DFT results

- Si(100)-(2×1), with one H on each dimer atom, etch step (*Si)2(*SiH)SiH + CF2(g) → (*Si)(*SiH)SiH-CF2-*Si (CF2 inserting into the Si-Si back bond), 1.18 nm² cell: rev-vdW-DF2//r2SCAN+rVV10 (remark: not checked against measurements) reactant adsorption energy before reaction (negative means binding) -0.16 eV, energy of the product relative to the separated reactants -1.67 eV
- hydroxylated low-cristobalite SiO<sub>2</sub>(101) with 4.9 non-geminal silanols per nm², etch step (*O)3Si(OH) + COF2(g) → (*O)3SiF + COF(OH)(g) (COF2 replacing OH), 1.63 nm² slab cell: ωB97M-V//r2SCAN+rVV10 with a CCSD(T) cluster correction (remark: not checked against measurements) reactant adsorption energy before reaction (negative means binding) -0.42 eV, net reaction energy including product desorption, relative to the separated reactants -0.73 eV, ΔE from separated reactants to adsorbed products, prior to desorption -1.42 eV, ΔE<sub>des</sub> of the gaseous product 0.69 eV
- bilayer-stepped 4H-SiC(0001), otherwise H-saturated, reaction C2H2(g) → C2H2* (addition to dangling bonds; one C atom bonds to the bare site) at a bare C atom at a step's edge, adjacent C-H group, surface supercell of 2.62 nm²: ωB97M-V//r2SCAN+rVV10 (remark: not checked against measurements) reactant adsorption energy (negative if bound) -0.24 eV, E(product) − E(separated reactants) -0.89 eV
- hydrogen-terminated Si(001)-2×1 surface, reaction BCl3(g) + H* → BCl2* + HCl(g) (exchange with a surface group; the two bonds swap partners) at a surface Ge atom next to Ge, in-plane supercell area 2.36 nm²: r2SCAN+rVV10 (remark: not checked against measurements) reactant adsorption energy (negative if bound) -0.26 eV, overall reaction energy, from separated reactants to separated products 0.53 eV, energy of the adsorbed products relative to the separated reactants, before desorption 0.38 eV, energy of desorption of the gaseous product 0.16 eV
- Ge(100)-(2×1):H with one H per dimer atom, etch step (*Ge)2(*GeH)GeH + H2O(g) → (*Ge)2(*GeH)Ge(OH) + H2(g) (H2O replacing H), A<sub>cell</sub> = 1.28 nm²: HSE06-D3(BJ)//r2SCAN+rVV10 with a ωB97M-V cluster correction (remark: not checked against measurements) E<sub>ads</sub> of the reactant (negative if bound) -0.23 eV, energy of the separated products relative to the separated reactants 0.08 eV, reaction energy before product desorption (relative to isolated reactants) 0.01 eV, desorption energy E<sub>des</sub> of the volatile product 0.07 eV
- β-Si<sub>3</sub>N<sub>4</sub>(0001) with surface densities of 6.0 NH<sub>2</sub>/nm² and 6.0 NH/nm², etch step (*N)2(*NH)Si(NH2) + H2O(g) → (*N)2(*NH)Si(OH) + NH3(g) (H2O replacing NH2), 1.50 nm² slab cell: ωB97M-V//r2SCAN+rVV10 with a CCSD(T) cluster correction (remark: not checked against measurements) reactant adsorption energy before reaction (negative means binding) -0.39 eV, net reaction energy including product desorption, relative to the separated reactants -0.69 eV, ΔE from separated reactants to adsorbed products, prior to desorption -0.93 eV, ΔE<sub>des</sub> of the gaseous product 0.23 eV
- fivefold site of ScF<sub>3</sub>(100), ligand transfer F* + AlCl(CH3)2 → CH3* + AlFCl(CH3), which hands CH3 to a top Sc atom (originally bonded to 5 F), 1.62 nm² slab cell: r2SCAN+rVV10 (remark: not checked against measurements) reactant adsorption energy before reaction (negative means binding) -2.36 eV, ΔE from separated reactants to adsorbed products, prior to desorption -1.80 eV, reaction energy from the separated reactants to the separated products, in the surface's lowest form found 0.86 eV